Simulation summary

Formula & Symmetry & Case & Functional & Result \\
\hline
W$_{3}$P$_{2}$N & R32, No. 155 & - & DFT-LDA & formation energy from the elements -0.28 eV/atom \\
Mg4SiGeO8 & F-43m & - & r2SCAN meta-GGA & hole eff. mass (directional harmonic avg.) 2.158 m_0 \\
In$_{4}$SiGe$_{3}$O$_{14}$ & R$\bar{3}$m, No. 166 & - & r²SCAN+D3(BJ)-ATM & effective mass of electrons 0.25 m_0 \\
Li$_{2}$PbGeS$_{4}$ & I$\bar{4}$2m, No. 121 & -2.4% axial strain in the [001] direction & DFT (PBEsol) & V/N 20.0 Å^3/atom \\